According to HSE06, a neutral boron interstitial defect in Au₂Cu₄Sn₃Bi₃ (space group P3m1, #156) (36-atom cell, from the pure elements) (remark: doubtful: it includes the strain energy of another functional's geometry) has a formation energy of 2.45 eV. According to HSE06, Sr₂Ag₄Te₃S (space group Amm2, #38) has a ΔH_f of -0.82 eV per atom. According to mBEEF, the (11-20) surface of NiSnSb2 (space group P3m1) (6.1 Å film) has a workfunction of 4.74 eV. At the r2SCAN level, a neutral vacant fluorine site (6-fold site) in Fr₃LuF₆ (space group I4/m, #87) (30-atom cell, from the pure elements) (remark: doubtful) shows a formation energy of 6.64 eV. According to MACE-MPA-0 (machine-learned potential), Rh₅Pd (space group P4/mmm, #123) has a volume of 14.3 Å³ per atom. At the r2SCAN level, a neutral native phosphorus interstitial in La₄SbP₂Se (space group P2/m, #10) (32-atom cell) shows a maximum atomic displacement in the host lattice of 0.260 Å. At the r2SCAN level, a (010)-oriented Ba₃WO₆ surface (space group C2/m, #12) (9.1 Å film) shows an ionization energy of 4.99 eV. At the HSE06 level, a (001)-oriented Rb₂MoO₂S₂ surface (space group C2/c, #15) (4.2 Å film) shows an electron affinity (EA) of 2.48 eV. At the r2SCAN level, Sc₄AsSbBi₂ (space group P2/m, #10) shows a DOS near E_F (about ±0.4 eV) of 0.195 states/eV per atom. At the TM level, a neutral hydrogen interstitial defect in SnGe₄Si₉ (space group R3m, #160) (42-atom cell, from the pure elements) (remark: doubtful: it includes the strain energy of another functional's geometry) shows a formation energy of 1.10 eV. At the MACE-MPA-0 (machine-learned potential) level, a (100)-oriented MgZr₂Sn surface (space group I4/mmm, #139) (6.5 Å film) shows a specific surface energy of 1.27 J m-2. According to HSE06, a (110)-oriented BaSr₂CrF₈ surface (space group P1̄, #2) (10.6 Å film) has an electron affinity (EA) of 1.41 eV. According to LDA, a neutral hydrogen interstitial defect in AgCo₂GaF₈ (space group Cmmm, #65) (24-atom cell) (remark: not the ground state) has a net magnetic moment of the simulation cell (spin only) of 11 Bohr magnetons and a maximum site-projected spin moment of 2.424 Bohr magnetons. At the r2SCAN level, a neutral vacant phosphorus site in a sheet of GeP (48-atom cell) (remark: doubtful: a missing or small moment may come from starting with too little spin, or none) shows a workfunction of 5.25 eV. According to MS-PBEl, the (010) surface of ScNb2O6 (space group P21/c) (9.5 Å film) has a computed smallest direct gap of 0.604 eV. According to r2SCAN, a (110)-oriented CoPt₂Pd surface (space group P4/mmm, #123) (3.8 Å film) has a mean nearest-neighbour distance of 2.589 Å, a film thickness measured between the outermost atomic centers of 1.970 Å and a shortest interatomic contact of 2.536 Å. At the vdW-DF2 level, a tungsten-for-molybdenum substitution in Ba₂YMoO₆ (space group Fm3̄m, #225) (1 in 4) (remark: doubtful: it includes the strain energy of another functional's geometry) shows an energy of substitution of -0.59 eV. At the PBEsol level, MnCoPd₂Ni₈ (space group P1̄, #2) shows a bulk modulus of 211 GPa. At the TM level, a neutral vacant lanthanum site (next to 2 As, 1 Ge and 3 Te) in La₆Ge₂AsTe₃ (space group P1̄, #2) (36-atom cell) (remark: doubtful: the average over energy may be far from the value at the Fermi level itself, and can even change the other way) shows a DOS near E_F (about ±0.4 eV) of 0.368 states/eV per atom. At the LDA level, a (101̄0)-oriented Mn₂Ga₂Sn surface (space group P3̄m1, #164) (11.3 Å film) shows a workfunction of 4.23 eV. According to SevenNet-0 (machine-learned potential), MgYRh (space group Pnma, #62) has a ΔH_f of -0.67 eV per atom. At the r2SCAN level, a (112̄0)-oriented Ti₆NO₂ surface (space group P3̄1m, #162) (10.2 Å film) shows a specific surface energy of 2.75 J m-2. According to HSE12s+SOC, a (100)-oriented Tl₄InBr₅ surface (space group I4/m, #87) (20.7 Å film) has a computed E_g of 2.56 eV. According to BLYP, a neutral Ni vacancy in Ca2Ni2Zn (space group Immm) (40-atom cell, from the pure elements) (remark: doubtful: it includes the strain energy of another functional's geometry) has a formation energy of 1.01 eV.